Calculated properties

DFT (PBE) run on SrCu2O2 [I41/amd], Co substituting for Cu, 25% Co finished: calculated gap between filled and empty levels = 0.457 eV
DFT (PBEsol) run on ordered NbAs0.5P0.5 [Pc] finished: calculated gap between filled and empty levels = 0.000 eV
HSE06 hybrid DFT run on wurtzite AlP [P63mc], neutral P self-interstitial, 36-atom simulation cell finished: calculated gap between filled and empty levels = 0.402 eV, largest spin moment on one atom = 0.137 μB
RPBE run on Al4GaAsSb4 [P1], Pb substitutional on Al (site 1 of 4), 1-in-12 replacement finished: calculated gap between filled and empty levels = 0.000 eV
PBE+D3(BJ) run on ZnHgSSe [R3m] finished: calculated gap between filled and empty levels = 0.159 eV
PBE+D3(BJ) run on SnHfSSe3 [P3m1], neutral antisite Sn on the Se sublattice (site 2 of 3), 24-atom simulation cell finished: calculated gap between filled and empty levels = 0.000 eV
HSE03 run on Ge2SSe, Al substituting for Ge (next to 2 S and 1 Se) in a sheet, 25% Al (remark: doubtful: the moment doesn't fit the electron count, so bands are partly filled on this k-mesh) finished: calculated gap between filled and empty levels = 0.000 eV, net spin moment of the cell = 0.778 μB, largest spin moment on one atom = 0.185 μB
DFT-LDA run on SnHfS2Se2 [P2/m], neutral Sn self-interstitial, 24-atom simulation cell finished: calculated gap between filled and empty levels = 0.000 eV
DFT (PBE) run on ZrSiS [P4/nmm], neutral Si-site vacancy, -2.4% biaxial strain in the (001) plane, 24-atom supercell finished: calculated gap between filled and empty levels = 0.000 eV
HSE06@PBE run on kieserite-type MgH2SeO5 [C2/c], neutral antisite Se on the Mg sublattice, 36-atom simulation cell finished: calculated gap between filled and empty levels = 3.021 eV
DFT (PBEsol) run on Sn3Pb3S5Se [Cm] finished: calculated gap between filled and empty levels = 0.138 eV
DFT (PBE) run on rock-salt ScN [Fm-3m], Al substituting for Sc, 1 in 16 finished: calculated gap between filled and empty levels = 0.082 eV
r2SCAN+rVV10 run on W2S3Se [P3m1], Cl substituting for S (site 5 of 6), 16.7% Cl finished: calculated gap between filled and empty levels = 0.000 eV
r2SCAN meta-GGA run on 4H-Ge, substitutional Ga (site 2 of 2), x_Ga = 12.5% finished: calculated gap between filled and empty levels = 0.000 eV
DFT (PBEsol) run on ordered In0.5Ga0.5Se [Pmn21], Pb substitutional on In, x_Pb = 25% (remark: doubtful) finished: calculated gap between filled and empty levels = 0.000 eV
PBE+rVV10L run on ordered CoGe0.25Si0.75 [R3], neutral Co-site vacancy (next to 6 Co, 1 Ge and 6 Si), 32-atom simulation cell finished: calculated gap between filled and empty levels = 0.000 eV
DFT (PBEsol) run on Al5GaAs4Sb2 [P1], Ge substitutional on Al (site 3 of 5), 1-in-10 replacement finished: calculated gap between filled and empty levels = 0.000 eV
LAK run on Bi2Pt2YGd [R3m] finished: calculated gap between filled and empty levels = 0.000 eV
DFT (PBEsol) run on AlGa2Sb3 [P3m1], neutral antisite Al on the Sb sublattice (next to 4 Ga), 24-atom simulation cell finished: calculated gap between filled and empty levels = 0.000 eV
GFN1-xTB (tight binding) run on SiGe [Cm], neutral H interstitial, 32-atom cell finished: calculated gap between filled and empty levels = 0.000 eV
rev-vdW-DF2 run on SnSe [I4/mmm], Al substitutional on Sn, +0.75% equibiaxial strain parallel to (001), Al doping level 6.25% finished: calculated gap between filled and empty levels = 0.000 eV
DFT-LDA run on ordered Zr0.5Ti0.5S2 [P-3m1], P substitutional on S (next to 3 Zr), 1-in-16 replacement finished: calculated gap between filled and empty levels = 0.000 eV
DFT (PBE) run on Bi3As5 [R3m], neutral Bi-on-As antisite (next to 3 Bi), 32-atom cell finished: calculated gap between filled and empty levels = 0.000 eV
HSE06 hybrid DFT run on C, substitutional As in a sheet, 1-in-32 replacement finished: calculated gap between filled and empty levels = 0.950 eV, largest spin moment on one atom = 0.118 μB
DFT (PBEsol) run on KCuH3 [I4/mcm], Rb substituting for K, 1 in 8 finished: calculated gap between filled and empty levels = 0.000 eV
DFT (PBEsol) run on PdSeS [P212121], neutral S-site vacancy, 24-atom simulation cell finished: calculated gap between filled and empty levels = 0.000 eV
DFT (PBEsol) run on ordered Sn0.25Si0.75 [P-4m2] finished: calculated gap between filled and empty levels = 0.110 eV
DFT (PBE) run on Sn5Si7 [P3m1], neutral Si-site vacancy (site 2 of 7), 36-atom simulation cell finished: calculated gap between filled and empty levels = 0.000 eV
optB88-vdW+U run on CrMoLi4O8 [Amm2], Zn substitutional on Li (site 1 of 3), 1-in-8 replacement finished: calculated gap between filled and empty levels = 1.419 eV
rev-vdW-DF2 run on GeBiSbSe4 [R3m], neutral Se self-interstitial, 28-atom simulation cell finished: calculated gap between filled and empty levels = 0.000 eV
HSE06@PBE run on WZrBi2O8 [C2], neutral O-site vacancy (site 1 of 4), 24-atom simulation cell finished: calculated gap between filled and empty levels = 1.624 eV
DFT (PBEsol) run on L12 SnPd3 [Pm-3m], Bi substitutional on Sn, 1-in-8 replacement finished: calculated gap between filled and empty levels = 0.000 eV